With GGA-PBE, we obtain for AlGaNP (R3m, #160) a computed HOMO-LUMO energy gap ΔE_HL of 0.000 eV.